AgAlSeS (I2₁2₁2₁) was studied in DFT-PBEsol, where its cell volume per atom equals 22 Å^3/atom.

Within hybrid DFT (HSE06), Sc₃InN₄ (100) (I4/mmm) (4.5 Å film) is found to have a theoretical E_g (direct) of 2.274 eV.

Within r2SCAN-L, Ga₂Al₃P₅ (112̄0) (R3m) (7.7 Å film) is found to have a theoretical E_g (direct) of 1.755 eV.

Within HSE03, an atomically thin sheet of BSe is found to have a VBM depth below vacuum of 6.1 eV.

InGa₅Al₂N₈ (P4̄m2) was studied in hybrid DFT (HSE06), where its lattice parameter a equals 6.401 Å and its c-axis lattice parameter equals 4.519 Å.

Within DFT-PBEsol, Sb substituting for Cd (site 1 of 2) in Cd2Zn2S3Se (R3m) (1 in 8) (remark: doubtful: the moment doesn't fit the electron count, so bands are partly filled on this k-mesh) is found to have a total spin magnetic moment of the cell of 0.778 μB and a maximum spin magnetic moment on a single atom of 0.188 μB.

Ta₂Ti₅WMo₄ (I4/mmm) was studied in hybrid DFT (HSE06), where its E_f equals 0.0 eV atom⁻¹.

The (10-10) surface of Sc2Rh3Ga (P-3m1) (3.8 Å film) was studied in r2SCAN+SOC (remark: doubtful: it includes the strain energy of another functional's geometry), where its specific surface energy equals 2.0 J/m².